Simulation summary

InGaZnO4 in a low-density amorphous state at 4.75 g/cm³, O atom (bonded to 1 In and 2 Zn; 4.00 Å from the defect) at an O vacancy holding two H (charge +2; as one H on metal and a hydroxyl; the missing O was bonded to 2 In, 1 Ga and 1 Zn; nearest metals Ga at 1.9 Å, In at 2.2 Å, In at 2.6 Å, Zn at 2.6 Å and Zn at 3.5 Å)
functional: LAK on r²SCAN geometries
remark: such values missed their lab check; a learned potential made the glass
quadrupole coupling C_Q of ¹⁷O: 4.54 MHz